PBE+U run on spinel CdCr2S4 in Fd-3m, no spin (remark: doubtful: it includes the strain energy of another functional's geometry) finished: energy difference ΔE relative to the ferromagnetically initialised solution = 2716 meV per Cr atom